Simulation summary

[hybrid DFT (HSE06)] PdPtB (P2/m), (001)-plane biaxial strain: +2.25%: volume per atom = 13 Å3/atom
[AM05] ordered YTe0.5S0.5 (R-3m) (remark: doubtful: it includes the strain energy of another functional's geometry): total-energy difference E − E_P63/mmc = 43.58 meV per atom
[hybrid DFT (HSE06)] ordered Ti0.25Zr0.75O2 (P-4m2), in the HfZr3O8 lattice: calculated bandgap energy = 3.7 eV
[DFT (PBEsol)] V2CrC2 (Cmc2_1): N(E) within ~0.2 eV of EF = 0.660 states/eV per atom
[rVV10] Bi2GaSbTe6 (Pm): N(E) within ~0.2 eV of EF = 0.185 states/eV per atom
[HSE06+D3] AlGaTe2 (Cm) (remark: doubtful): conduction-band effective mass = 0.27 mₑ
[DFT (r2SCAN)] Sn3CdS4 (P-43m): lowest photon energy hν with α ≥ 10 μm⁻¹ = 1.718 eV, reflectance at 589 nm = 30.03 %, RI at 589 nm = 3.084, Im(ñ) at 589 nm = 0.975, RI at 193 nm = 1.351, Im(ñ) at 193 nm = 2.204
[PET-OMat-S (machine-learned potential)] Zr2Ti2Zn (Cmmm) (remark: without LO-TO splitting): maximum zone-center phonon frequency (no LO-TO splitting) = 224 1/cm
[SevenNet-0 (machine-learned potential)] Nb8Ag (I4/mmm): minimum optical phonon frequency ω_min at the Γ point (imaginary modes negative) = 54.97 1/cm
[hybrid DFT (HSE06)] Be2Hf (P6/mmm), +1.5% axial strain in the [11-20] direction: calculated bandgap energy = 0.0 eV
[PET-OMat-S (machine-learned potential)] NiTeO (P4/nmm) (remark: doubtful: it relaxed to a cell whose proportions differ from the given one's by over 8%): volume per atom = 19 Å3/atom
[B1WC] La4Ga3FeO12 (P-1): highest spin magnetic moment among all atomic sites = 4.108 Bohr magnetons